Computed values

According to r²SCAN, Nb2O5 [I4/mmm] has a computed E_gap of 1.41 eV. Experimentally, Nb2O5 (phase not stated) has a band gap of 3.4 eV (n-type).

According to r²SCAN, Li8TiO6 [R-3] has a computed E_gap of 3.89 eV.